First-principles data

formula  space group  system  theory  remark  result
O1-NiO2  P-3m1  -  rVV10  doubtful: it relaxed to a cell whose proportions differ from the given one's by over 8%  average electron effective mass 0.74 m₀
Co₃As  Pm-3n  -  PBEsol+SOC  -  magnetic moment 1.01 μB per atom
MnNi7  Cmmm  on the lattice of MnPd7  DFT-r2SCAN  -  electronic density of states near the Fermi level (within about 0.2 eV) 0.896 states/eV per atom; spin polarization near E_F -63.15 %; largest local spin magnetic moment μ_spin 4.068 Bohr magnetons
ReMoSe4  Cmm2  -  DFT (LDA)  -  electronic density of states near the Fermi level (within about 0.2 eV) 0.472 states/eV per atom
CS₂  Cmce  -  HSE06+D3  -  strong-absorption onset (α = 10 μm⁻¹) 4.337 eV; reflectivity R(λ = 589 nm) 11.31 %; RI at 589 nm 2.014; imaginary refractive index (589 nm) 0.000; RI at 193 nm 0.056; imaginary refractive index (193 nm) 0.571
Zn₂SiO₄-V  Imma  -2.4% equibiaxial strain in (100)  rigid-ion Morse (force field)  -  strain energy E_s 12.93 meV atom⁻¹; half-trace of the in-plane stress tensor (compression negative) -9.409 GPa
Zr4Pt4SnGeSi2  Pm  +1.2% uniaxial strain along [001]  DFT-HSE06  -  longest Ge–X distance (X = first-shell neighbor) 2.736 Å; mean transverse normal strain -0.347 %
ZrW₂NbC₄  C2/m  +2.4% biaxial strain in (001), no Poisson relaxation  PET-OMat-S (machine-learned potential)  -  strain energy E_s 28.08 meV atom⁻¹; half-trace of the in-plane stress tensor (compression negative) 15.54 GPa
BaSrLaTaO₆  Cm  -  DFT-HSE06  -  minimum first-shell distance around La 2.365 Å; longest La–X distance (X = first-shell neighbor) 2.404 Å
Ti₂MnPt₂CoAl₂  P-4m2  -  PET-OMat-S (machine-learned potential)  -  bulk modulus K 178 GPa
Hf3VNi4  P4/mmm  -  PBEsol+SOC  -  electronic density of states near the Fermi level (within about 0.2 eV) 1.038 states/eV per atom; largest local spin magnetic moment μ_spin 1.113 Bohr magnetons; maximum magnitude of the site-projected orbital moment 0.016 Bohr magnetons
Ta₂Se₃  P2₁/m  ε_[100] = +0.5%, uniaxial  AM05  -  electronic density of states near the Fermi level (within about 0.2 eV) 0.429 states/eV per atom